1. Ga–N bond cleavage in Ga(OH)2(H2O)-NHGa(OH)2(H2O) (a cluster model of GaN) by F⁻ in aqueous solution, with 3 extra explicit water molecules and 1 M etchant, route where the new group first attaches to the metal: r2SCAN-D4/SMD//B3LYP-D4 (remark: this method missed its lab check; the change with temperature is unreliable; the metal has fewer neighbors than in many solids, so may react far more easily than its film; the metal may hold too few waters; ωB97M-V's barriers on metals are below measured ones; forms with a further bridge, which can be much lower, were left out) base-10 logarithm of the per-bond Eyring rate in s⁻¹ at 80 °C and an etchant concentration of 1 mol L⁻¹ 5.4
2. the aqueous cleavage of the Si-H bond of Si(GeH3)(SiH3)2-H (a cluster model of SiGe) by HF2⁻, 3 further explicit waters, etchant at 1 mol/L, direct path with no adduct: ωB97M-V/C-PCM//B3LYP-D4 (remark: this method missed its lab check; the change with temperature is unreliable) base-10 logarithm of the per-bond Eyring rate in s⁻¹ at 80 °C and an etchant concentration of 1 mol L⁻¹ -2.4
3. aqueous cleavage of the Si-C bond of Si(OH)3-CH=CH2 (a cluster model of a low-k film, as made or after a plasma) by OH⁻, associative pathway, 3 additional explicit waters, etchant concentration 1 mol/L: DLPNO-CCSD(T)/CBS//B3LYP-D4 plus ωB97M-V/SMD solvation (remark: this method missed its lab check; the change with temperature is unreliable; B3LYP-D4 and ωB97M-V disagree, so the saddle may be misplaced) base-10 logarithm of the per-bond Eyring rate in s⁻¹ at 80 °C and an etchant concentration of 1 mol L⁻¹ -4.1
4. Ga–Sb bond cleavage in Ga(OH)2(H2O)-SbH2 (a cluster model of GaSb) by HF in aqueous solution, with 3 extra explicit water molecules and 1 M etchant, route where the new group first attaches to the metal: r2SCAN-D4/SMD//B3LYP-D4 (remark: this method missed its lab check; the change with temperature is unreliable; the metal has fewer neighbors than in many solids, so may react far more easily than its film; the metal may hold too few waters; ωB97M-V's barriers on metals are below measured ones) base-10 logarithm of the per-bond Eyring rate in s⁻¹ at 80 °C and an etchant concentration of 1 mol L⁻¹ -2.8
5. aqueous reaction of water with the GeS2 model cluster GeH2(OH)-SGeH3 that breaks the Ge–S bond, 3 additional explicit water molecules, pure water, associative mechanism: ωB97M-V/C-PCM//B3LYP-D4 (remark: this method missed its lab check; the change with temperature is unreliable; rough, as its top isn't a saddle) log10 k (Eyring, per bond, k in s⁻¹, 80 °C, pure water) -3.2, log10 k (Eyring, per bond, k in s⁻¹, 160 °C, pure water) -1.9
6. the aqueous oxidation of the Ge-Ge bond of GeHF2-GeH3 (a cluster model of germanium) by HO2⁻, 3 further explicit waters, etchant at 1 mol/L, multistep oxidation: r2SCAN-D4/SMD//B3LYP-D4 (remark: this method missed its lab check; the change with temperature is unreliable; ωB97M-V's barriers for Ge and SiGe are far above those from measured etch rates) base-10 logarithm of the per-bond Eyring rate in s⁻¹ at 80 °C and an etchant concentration of 1 mol L⁻¹ 4.2
7. Si–C bond cleavage in the SiC or SiCO cluster model Si(CH2SiH3)2(OH)-CH2SiH3 by HF in aqueous solution, microsolvated by 3 additional H2O, c(etchant) = 1 mol/L, dissociative path: r2SCAN-D4/SMD//B3LYP-D4 (remark: this method missed its lab check; the change with temperature is unreliable) base-10 logarithm of the per-bond Eyring rate in s⁻¹ at 80 °C and an etchant concentration of 1 mol L⁻¹ -8.5
8. the aqueous cleavage of the Ge-Si bond of GeH(GeH3)(SiH3)-SiH3 (a cluster model of SiGe) by F⁻, 3 further explicit waters, etchant at 1 mol/L, direct path with no adduct: r2SCAN-D4/SMD//B3LYP-D4 (remark: this method missed its lab check; the change with temperature is unreliable; ωB97M-V's barriers for Ge and SiGe are far above those from measured etch rates) base-10 logarithm of the per-bond Eyring rate in s⁻¹ at 80 °C and an etchant concentration of 1 mol L⁻¹ -15.4
9. the aqueous cleavage of the V-O bond of VO(OH)2-OVO(OH)2 (a cluster model of V2O5) by acid hydrolysis with H3O⁺, 3 further explicit waters, etchant at 1 mol/L, hydrolysis: r2SCAN-D4/SMD//B3LYP-D4 (remark: this method missed its lab check; the change with temperature is unreliable; probably too high, as the hydronium must stay beside the bond; the metal has fewer neighbors than in many solids, so may react far more easily than its film; the metal may hold too few waters; ωB97M-V's barriers on metals are below measured ones; forms with a further bridge, which can be much lower, were left out) base-10 logarithm of the per-bond Eyring rate in s⁻¹ at 80 °C and an etchant concentration of 1 mol L⁻¹ 0.2, base-10 logarithm of the per-bond Eyring rate in s⁻¹ at 160 °C and an etchant concentration of 1 mol L⁻¹ 0.6
10. the aqueous cleavage of the Sn-O bond of Sn(CH3)(OH)2-OSn(OH)2CH3 (a cluster model of a tin-oxo resist) by water (helped by NH3), 3 further explicit waters, etchant at 1 mol/L, hydrolysis: ωB97M-V/C-PCM//B3LYP-D4 (remark: this method missed its lab check; the change with temperature is unreliable; rough, as its top isn't a saddle; the metal has fewer neighbors than in many solids, so may react far more easily than its film; the metal may hold too few waters; ωB97M-V's barriers on metals are below measured ones; forms with a further bridge, which can be much lower, were left out) base-10 logarithm of the per-bond Eyring rate in s⁻¹ at 80 °C and an etchant concentration of 1 mol L⁻¹ 8.6
11. the aqueous cleavage of the Si-O bond of Si-OH at a corner of the cube Si8O12, whose other corners bear H (a cluster model of SiO2) by HF2⁻, 3 further explicit waters, etchant at 1 mol/L, associative path: LC-ωPBE-D3(BJ)/SMD//B3LYP-D4 (remark: this method missed its lab check; the change with temperature is unreliable) base-10 logarithm of the per-bond Eyring rate in s⁻¹ at 80 °C and an etchant concentration of 1 mol L⁻¹ 1.9
12. Si–C bond cleavage by aqueous HF2⁻ in the low-k organosilicate cluster model SiF3-CH3, associative pathway, 3 additional explicit waters, etchant concentration 1 mol/L: LC-ωPBE-D3(BJ)/SMD//B3LYP-D4 (remark: this method missed its lab check; the change with temperature is unreliable) base-10 logarithm of the per-bond Eyring rate in s⁻¹ at 80 °C and an etchant concentration of 1 mol L⁻¹ -6.1
13. aqueous cleavage of the Si-O bond of Si(OPO(OH)2)(OSiH3)2-OSiH3 (a cluster model of SiO2) by acid hydrolysis with H3O⁺, associative pathway, 3 additional explicit waters, etchant concentration 1 mol/L: PBE0-D3(BJ)/SMD//B3LYP-D4 (remark: this method missed its lab check; the change with temperature is unreliable; probably too high, as the hydronium must stay beside the bond) base-10 logarithm of the per-bond Eyring rate in s⁻¹ at 80 °C and an etchant concentration of 1 mol L⁻¹ 1.6, base-10 logarithm of the per-bond Eyring rate in s⁻¹ at 160 °C and an etchant concentration of 1 mol L⁻¹ 1.5
14. the aqueous cleavage of the V-O bond of VO(OH)2-OVO(OH)2 (a cluster model of V2O5) by HF, 3 further explicit waters, etchant at 1 mol/L, a path on which the metal first binds the new group: r2SCAN-D4/SMD//B3LYP-D4 (remark: this method missed its lab check; the change with temperature is unreliable; the metal has fewer neighbors than in many solids, so may react far more easily than its film; the metal may hold too few waters; ωB97M-V's barriers on metals are below measured ones; forms with a further bridge, which can be much lower, were left out) base-10 logarithm of the per-bond Eyring rate in s⁻¹ at 80 °C and an etchant concentration of 1 mol L⁻¹ 3.7
15. the aqueous cleavage of the Ge-H bond of GeH(GeH3)2-H (a cluster model of germanium) by HF with acetic acid, 3 further explicit waters, etchant at 1 mol/L, its parts already together, direct path with no adduct: PBE0-D3(BJ)/SMD//B3LYP-D4 (remark: this method missed its lab check; the change with temperature is unreliable; ωB97M-V's barriers for Ge and SiGe are far above those from measured etch rates) log10 k (Eyring, per bond, k in s⁻¹, 80 °C, 1 M preassociated etchant) -7.9
16. wet-chemical scission of the gallium silicate model compound Ga(OH)2(H2O)–OSi(OH)3 at its Ga–O linkage by HF combined with H3O⁺ in aqueous medium, with 3 extra waters treated explicitly, 1 mol L⁻¹ preassembled etchant, metal first coordinates the incoming group: r2SCAN-D4/SMD//B3LYP-D4 (remark: this method missed its lab check; the change with temperature is unreliable; the metal has fewer neighbors than in many solids, so may react far more easily than its film; the metal may hold too few waters; ωB97M-V's barriers on metals are below measured ones; forms with a further bridge, which can be much lower, were left out) log10 k (Eyring, per bond, k in s⁻¹, 80 °C, 1 M preassociated etchant) 7.4